Rh4NiSi2 (R-3m), aluminum incorporated on the silicon sublattice, 1 in 8
functional: HSEsol
remark: doubtful
total magnetic moment per cell: 6.938 μB
maximum spin magnetic moment on a single atom: 1.276 μB

Sr4P2ClBr (P2/m), neutral P vacancy (site 1 of 2), 32-atom cell
functional: r²SCAN+D3(BJ)
remark: doubtful
total magnetic moment per cell: 0.000 μB
maximum spin magnetic moment on a single atom: 0.000 μB

delafossite YCuO2 (R-3m), Bi substituting for Cu, 1 in 13
functional: PBEsol+U
total magnetic moment per cell: 1.999 μB
maximum spin magnetic moment on a single atom: 0.728 μB

US2O9 (P-1), N substituting for O (site 2 of 9), 5.56% N
functional: PBEsol+SOC
total magnetic moment per cell: 0.973 μB
maximum spin magnetic moment on a single atom: 0.592 μB
magnitude of the largest atomic orbital magnetic moment: 0.139 μB